Computed values

| formula | symmetry | theory | result |
|---|---|---|---|
| Dy2 Mn1 O6 Pd1 | #14 | r2SCANh | formation energy -2.65 eV per atom |
| S1 Sc2 Zn1 | #166 | DFT-r2SCAN | shear modulus 47 GPa; Young's modulus 119 GPa |
| (30$\bar{3}$1)-oriented Li2 Pt1 surface | #191 | DFT-r2SCAN | surface energy 0.93 J/m² |
| YHf2B6 | P6/mmm | DFT-r2SCAN | volume 10.6 Å³ per atom |